Calculations on the reaction SiH3* → SiH* + H2(g) (elimination from an adsorbed fragment; the group's H leaves with one of its own H atoms) at the two atoms of one dimer (Ge-SiH3 and Ge-H) on otherwise hydrogen-covered silicon (001)-(2×1) surface (2.36 nm² cell) with transition-state theory on ωB97M-V//r2SCAN+rVV10 with a CCSD(T) cluster correction (remark: not checked against measurements) yield a log10 of the rate constant of crossing the barrier in s⁻¹ (400 °C) of -3.6, a log10 of the rate constant of crossing the barrier in s⁻¹ (600 °C) of 0.3, a log10 of the rate constant of crossing the barrier in s⁻¹ (800 °C) of 2.8 and a log10 of the rate constant of crossing the barrier in s⁻¹ (1000 °C) of 4.5.